crystal	symmetry	system	theory	result	measured
Cs2AgBiCl6 double perovskite	-	-2.25% biaxial strain in the (001) plane, other dimensions held	vdW-DF-C09	calculated minimum vertical band gap 2.663 eV	-
Cd2HgS2Te	Cm, #8	-	HSE	calculated minimum vertical band gap 0.979 eV	-
Cd4ZnHgS6	P1, #1	-	HSE	calculated minimum vertical band gap 1.917 eV	-
wurtzite LiCl	-	-	LDA	calculated minimum vertical band gap 5.857 eV	LiCl (NaCl structure, Fm-3m): band gap = 9.3 eV
CS2	P4_2/mnm, #136	-	HSE	calculated minimum vertical band gap 3.795 eV	-
cadmium dolomite (MgCdC2O6)	-	-4.5% uniaxial strain along [11-20]	HSE	calculated minimum vertical band gap 6.529 eV	-
KRuAlH6	P312, #149	-	HSEsol	calculated minimum vertical band gap 3.343 eV	-
Ga3AlSe3S	P3m1, #156	-0.75% biaxial strain in the (0001) plane	rev-vdW-DF2	calculated minimum vertical band gap 1.199 eV	-
Ag2Zn2AlGaTe6	P1, #1	-	TASK	calculated minimum vertical band gap 1.200 eV	-
Mg3V2O8	R-3m	-	HSE	calculated minimum vertical band gap 4.908 eV	Mg3V2O8 (Cmce): optical gap = 3.85 eV (fundamental absorption boundary, optical absorption)
MgSiO3 post-perovskite	Cmcm	-	LDA	calculated minimum vertical band gap 5.032 eV	MgSiO3 (enstatite, Pbca): band gap = 8.8 eV (300 K, normal-incidence specular reflectance)
GaAlBP3	Cm, #8	-	HSE	calculated minimum vertical band gap 1.871 eV; hole effective mass m_h* harmonically averaged over directions 0.290 m_e; Hill shear modulus 72.54 GPa; polycrystalline Young's modulus (Hill) 177.7 GPa; ν_VRH 0.225; Vickers hardness (empirical model) 10.95 GPa	-